DFT results

Formula; Space group; Functional; Remark; Magnetic moment per atom [Bohr magnetons per atom]
tetragonal MoRu; #123; r²SCAN; -; 0.00
La2WO6; P212121; r²SCAN; -; 0.00
triclinic K3Sb4O10(BO3); #2; r²SCAN; -; 0.00
hexagonal Ti6BePb2; #189; r²SCAN; the magnetic order is undecided; 0.01
tetragonal LuY2C6; #139; r²SCAN; -; 0.00
YSBr; Pnma; r²SCAN; -; 0.00
K2NiB2S5; P2/c; r²SCAN; -; 0.00
KSr3H3I4; Pmm2; r2SCAN+rVV10; -; 0.00
tetragonal BaGaAl3; #107; PBEsol; -; 0.00
trigonal AlGeSe; #164; HSE06+D3; -; 0.00
B2 ScCu; #221; PBEsol; -; 0.00
monoclinic Pb(SCN)2; #6; r²SCAN; -; 0.00